{"compound": "a-InGaZnO4 cooled at a rate of 3 × 10¹² K/s", "system": "O atom (bonded to 1 In and 2 Ga; 3.22 Å from the defect) at an O vacancy (charge 0; the missing O was bonded to 2 In and 1 Zn; nearest metals Zn at 1.6 Å, In at 1.9 Å, In at 1.9 Å, Ga at 3.3 Å and Zn at 3.6 Å)", "method": "LAK on r2SCAN geometries", "remark": "such values missed their lab check; a learned potential made the glass", "¹⁷O NMR quadrupolar coupling parameter C_Q [MHz]": 5.00}